Computed values

With r2SCAN meta-GGA, we obtain for a Ti interstitial defect (Ti_i) in Si a dNN(Ti–Si) at q = +2 of 2.46 angstrom and a dNN(Ti–Si) at q = +1 of 2.45 angstrom.
With HSE06 hybrid DFT, we obtain for Ti on the C site (Ti_C) in 3C-SiC a dNN(Ti–Si) at q = 0 of 2.26 angstrom and a distance of the Ti atom from the lattice site, charge 0 of 1.12 angstrom.